DFT results

Q: What does PBEsol give for Rh3TaTi4 [P4/mmm] (remark: without LO-TO splitting)?
A: The highest optical phonon frequency at Γ is 293 cm⁻¹.

Task: estimate the PBEsol result for Ga2AgKS4 [I-42m].
Answer: C11 58.59 GPa, C12 50.26 GPa, C13 42.06 GPa, C33 94.90 GPa and C44 -2.05 GPa